With DFT (LDA), we obtain for TiSi4C5 in Imm2, no. 44 (remark: doubtful: it includes the strain energy of another functional's geometry) a ΔEf of -0.15 eV per atom.
Calculations on the potassium aluminum sulfide KAlS2 in P-4m2, no. 115 with DFT (LDA) (remark: without LO-TO splitting) yield a highest-frequency Γ mode without LO–TO splitting of 487 1/cm.
Calculations on NiAs-type niobium monosulfide (+3% biaxial strain in the (10-10) plane, other dimensions held) with DFT-PBEsol yield a calculated energy band gap of 0.00 eV.
With r2SCAN+rVV10, we obtain for the magnesium tungsten selenide MgWSe4 in C2/c, no. 15 (remark: without LO-TO splitting) a highest-frequency Γ mode without LO–TO splitting of 304 1/cm.
Calculations on Sn5PbAs6 in Cm with rVV10 yield a bulk modulus of 34 GPa.
Calculations on the gold gallium telluride AuGaTe2 in I-42d, no. 122 with DFT-r2SCAN yield an average volume per atom of 30.1 A^3/atom.
Calculations on the La-Ag-Al compound LaAg2Al2 in I4/mmm, no. 139 (+3% uniaxial strain along [110]) with DFT-PBEsol yield an average volume per atom of 21.1 A^3/atom.
With DFT (LDA), we obtain for the beryllium cadmium mercury telluride BeCd2HgTe4 in I-42m, no. 121 a hole conductivity effective mass (directional harmonic mean) of 0.160 m₀, a polycrystalline shear modulus in the Voigt-Reuss-Hill approximation of 19.51 GPa, a Hill Young's modulus EH of 51.81 GPa, a C11 of 66.42 GPa, a C12 of 41.83 GPa and a C13 of 41.86 GPa.
Calculations on the cesium potassium lanthanum chloride Cs2KLaCl6 in Fm-3m, no. 225 with RS-DDH yield a calculated direct band gap of 8.232 eV.
With DFT-r2SCAN, we obtain for ordered In0.2Al0.8P0.2Sb0.8 in R3m, no. 160 a ρ_calc of 4.297 g/cm3, a mean nearest-neighbour (NN) spacing of 2.600 Å, a lattice parameter a of 4.320 Å, a lattice parameter c of 53.12 Å and an average distance from the In site to its 4 nearest neighbors of 2.762 Å.
With MS1, we obtain for HfTa2Ru3 in P4/mmm a calculated energy band gap of 0.00 eV.
With DFT (LDA), we obtain for Cd4Se2STe in Cmmm (remark: doubtful) a lowest ω_opt(Γ) (< 0 if imaginary) of -44.23 1/cm.